First-principles data

| crystal | case | method | remark | result |
|---|---|---|---|---|
| surface reaction HBr(ads) → Br(ads) + H(ads) on Mo(110) | - | RPBE//rev-vdW-DF2 | the saddle is mainly another motion than the bond's breaking; the top lies below the separated reactants or products | forward barrier E$_a$,fwd, referenced to the adsorbed reactant -0.02 eV; E$_{TS}$ − E(gas-phase reactant) 0.03 eV |
| dissociation step *SiF$_3$N(CH$_3$)$_2$ → *N(CH$_3$)$_2$ + *SiF$_3$ on the (100) facet of CoSi terminated by both Co and Si | - | r2SCAN+rVV10//rev-vdW-DF2 | the same calculation in rev-vdW-DF2 missed its lab check; the saddle is mainly another motion than the bond's breaking; the slab's lower magnetic state isn't used | forward barrier E$_a$,fwd, referenced to the adsorbed reactant 0.57 eV; E$_{TS}$ − E(gas-phase reactant) -0.52 eV |
| reaction W(N(CH3)2)* → W(CH3NCH2)* + H* on Si-terminated tetragonal WSi2(112) | - | optB88-vdW//rev-vdW-DF2 | the same calculation in rev-vdW-DF2 missed its lab check; the barrier may be too low, as DFT didn't follow the whole path | forward barrier E$_a$,fwd, referenced to the adsorbed reactant 0.98 eV |
| reaction SiH2SiH2* → 2 SiH2* on Si-terminated C54-TiSi2(111) | - | r2SCAN+rVV10//rev-vdW-DF2 | the same calculation in rev-vdW-DF2 missed its lab check; the saddle has no imaginary mode on a rigid slab | forward barrier E$_a$,fwd, referenced to the adsorbed reactant 0.31 eV |
| AlHF$_2$(a) → AlHF(a) + F(a) on the W(110) facet | - | r2SCAN+rVV10//rev-vdW-DF2 | the same calculation in rev-vdW-DF2 missed its lab check | forward barrier E$_a$,fwd, referenced to the adsorbed reactant 0.57 eV; E$_{TS}$ − E(gas-phase reactant) -2.36 eV |
| the reaction NH* → H* + N* on Al-terminated Al3Ti(110) | - | rev-vdW-DF2 | this method missed its lab check | forward barrier E$_a$,fwd, referenced to the adsorbed reactant 1.30 eV |
| CH$_3$CO(a) → CH$_3$C(a) + O(a) on the Ru(10$\bar{1}$1) facet | - | RPBE//rev-vdW-DF2 | - | forward barrier E$_a$,fwd, referenced to the adsorbed reactant 0.56 eV |
| dissociation of adsorbed MoO(NH$_2$)Cl$_4$ into adsorbed MoO(NH$_2$)Cl$_3$ and Cl on Mo/N-terminated β-Mo$_2$N(001) | - | RPBE//rev-vdW-DF2 | - | forward barrier E$_a$,fwd, referenced to the adsorbed reactant 0.12 eV |
| B–O bond scission of BO* to B* + O* over the Al/Rh termination of RhAl(110) | - | r2SCAN+rVV10//rev-vdW-DF2 | the same calculation in rev-vdW-DF2 missed its lab check | forward barrier E$_a$,fwd, referenced to the adsorbed reactant 1.88 eV |
| elementary step Al(CH$_3$CH(CH$_2$)CH$_3$)F$_2$* → F* + Al(CH$_3$CH(CH$_2$)CH$_3$)F* on the Al termination of RuAl(100) | - | rev-vdW-DF2 | this method missed its lab check | forward barrier E$_a$,fwd, referenced to the adsorbed reactant 1.05 eV; E$_{TS}$ − E(gas-phase reactant) -1.53 eV |
| the reaction CO2* → CO* + O* on Al-terminated γ-TiAl(110) | - | optB88-vdW//rev-vdW-DF2 | the same calculation in rev-vdW-DF2 missed its lab check | forward barrier E$_a$,fwd, referenced to the adsorbed reactant 0.05 eV; E$_{TS}$ − E(gas-phase reactant) -1.23 eV |
| cyclo[C(CH$_2$CH$_3$)CH$_2$CH$_2$CH$_2$CH]_ads → cyclo[C(CH$_2$CH$_3$)CH$_2$CH$_2$CHCH]_ads + H_ads at the Al/Ni-terminated NiAl(110) surface | - | optB88-vdW//rev-vdW-DF2 | the same calculation in rev-vdW-DF2 missed its lab check | forward barrier E$_a$,fwd, referenced to the adsorbed reactant 1.24 eV; E$_{TS}$ − E(gas-phase reactant) 0.43 eV |
| splitting of CCHCCHCHCHCO* into co-products CHCHCHCCHC* and CO* on the (111) face of rhodium | - | optB88-vdW//rev-vdW-DF2 | the same calculation in rev-vdW-DF2 missed its lab check | forward barrier E$_a$,fwd, referenced to the adsorbed reactant 0.74 eV |
| reaction Ti(CH3CH(CH3)O)2(NH2)* → Ti(CH3CH(CH3)O)2(NH)* + H* on N/Ti-terminated TiN(100) | - | r2SCAN+rVV10//rev-vdW-DF2 | the same calculation in rev-vdW-DF2 missed its lab check | forward barrier E$_a$,fwd, referenced to the adsorbed reactant 0.99 eV |
| the reaction CHOH* → COH* + H* on Si-terminated NbSi2(10-12) | - | rev-vdW-DF2 | this method missed its lab check; the surface itself rearranges | forward barrier E$_a$,fwd, referenced to the adsorbed reactant 0.68 eV |
| reaction OH* → H* + O* on N-terminated ε-TaN(10-11) | - | r2SCAN+rVV10//rev-vdW-DF2 | the same calculation in rev-vdW-DF2 missed its lab check | forward barrier E$_a$,fwd, referenced to the adsorbed reactant 0.75 eV |
| NHNH(a) → NHN(a) + H(a) on the Ir(111) facet | - | rev-vdW-DF2 | this method missed its lab check | forward barrier E$_a$,fwd, referenced to the adsorbed reactant 0.87 eV; E$_{TS}$ − E(gas-phase reactant) -1.28 eV |
| splitting of chemisorbed CH$_3$NH into adsorbed CH$_3$N and a hydrogen adatom on Si-terminated CoSi$_2$(111) | - | optB88-vdW//rev-vdW-DF2 | the same calculation in rev-vdW-DF2 missed its lab check | forward barrier E$_a$,fwd, referenced to the adsorbed reactant 1.48 eV |
| the reaction Ni(Me-amd)* → Ni* + Me-amd* on Ni/Si-terminated NiSi(111) | Me-amd: N,N'-dimethylacetamidinate | optB88-vdW//rev-vdW-DF2 | the same calculation in rev-vdW-DF2 missed its lab check | forward barrier E$_a$,fwd, referenced to the adsorbed reactant 0.62 eV |
| reaction AlH(MeCp)* → AlH* + (MeCp)* on Al/Sc-terminated Al3Sc(111) | - | rev-vdW-DF2 | this method missed its lab check | forward barrier E$_a$,fwd, referenced to the adsorbed reactant 0.62 eV |
| elementary step CH$_3$C* → CH$_3$* + C* on the silicon-terminated (011) surface of PtSi (indexed with b < a < c) | - | r2SCAN+rVV10//rev-vdW-DF2 | the same calculation in rev-vdW-DF2 missed its lab check; the surface itself rearranges | forward barrier E$_a$,fwd, referenced to the adsorbed reactant 2.82 eV |
| CHNH* dissociation to CH* + NH* on NiSi$_2$(111)-Si | - | optB88-vdW//rev-vdW-DF2 | the same calculation in rev-vdW-DF2 missed its lab check; the surface itself rearranges | forward barrier E$_a$,fwd, referenced to the adsorbed reactant 1.76 eV |
| reaction Al(CH3CH(CH2)CH3)(Cp)* → Al(Cp)* + CH3CH(CH2)CH3* on Al-terminated θ-CuAl2(001) | - | RPBE//rev-vdW-DF2 | a bond is so stretched that an adsorbate may be little more than its pieces; the path may not begin at the reactant's pose | forward barrier E$_a$,fwd, referenced to the adsorbed reactant 0.29 eV |
| reaction (EtCp)* → cyclo[C(CHCH3)CHCHCHCH]* + H* on Ru/Si-terminated CsCl-type RuSi(110) | - | optB88-vdW//rev-vdW-DF2 | the same calculation in rev-vdW-DF2 missed its lab check | forward barrier E$_a$,fwd, referenced to the adsorbed reactant 0.56 eV |
| CH$_3$NH* dissociation to CH$_3$* + NH* on Al$_3$Ta(110)-Al | - | rev-vdW-DF2 | this method missed its lab check; the program warned about an electronic state | forward barrier E$_a$,fwd, referenced to the adsorbed reactant 2.06 eV |
| cyclo[CH$_2$CH$_2$CH$_2$CH$_2$CH$_2$CH](a) → cyclo[CH$_2$CH$_2$CH$_2$CH$_2$CHCH](a) + H(a) step on a Mo$_3$Si(110) slab with Si termination | - | optB88-vdW//rev-vdW-DF2 | the same calculation in rev-vdW-DF2 missed its lab check | forward barrier E$_a$,fwd, referenced to the adsorbed reactant 1.26 eV |
| MoO$_2$Cl(ads) → MoOCl(ads) + O(ads) on tetragonal MoSi$_2$(110) (Mo/Si termination) | - | RPBE//rev-vdW-DF2 | - | forward barrier E$_a$,fwd, referenced to the adsorbed reactant 0.38 eV |
| reaction Ir(acac)* → Ir* + acac* on Si-terminated IrSi(011) (axes b < a < c) | acac: acetylacetonate | optB88-vdW//rev-vdW-DF2 | the same calculation in rev-vdW-DF2 missed its lab check; the barrier may be too low, as DFT didn't follow the whole path | forward barrier E$_a$,fwd, referenced to the adsorbed reactant 0.78 eV |
| CH3CH2C(O)CCHCHC* dissociation into CH3CH2CO* and CCHCHC* on Co(0001) | - | r2SCAN+rVV10//rev-vdW-DF2 | the same calculation in rev-vdW-DF2 missed its lab check; its magnetic state may differ from rev-vdW-DF2's | forward barrier E$_a$,fwd, referenced to the adsorbed reactant 0.83 eV |
| HN(CH$_3$)$_2$(a) → CH$_3$NHCH$_2$(a) + H(a) on the Cu(111) facet | - | optB88-vdW//rev-vdW-DF2 | the same calculation in rev-vdW-DF2 missed its lab check | forward barrier E$_a$,fwd, referenced to the adsorbed reactant 1.36 eV; E$_{TS}$ − E(gas-phase reactant) 0.43 eV |
| Ta(CH$_2$)(CH$_3$)* dissociation to Ta(CH$_3$)* + CH$_2$* on TaSi$_2$(10$\bar{1}$2)-Si | - | RPBE//rev-vdW-DF2 | - | forward barrier E$_a$,fwd, referenced to the adsorbed reactant 1.12 eV |
| CHCHCHCHCH* → CHCHCH* + C$_2$H$_2$* on Si-terminated RhSi(011) (MnP-type, b < a < c) | - | RPBE//rev-vdW-DF2 | - | forward barrier E$_a$,fwd, referenced to the adsorbed reactant 1.08 eV |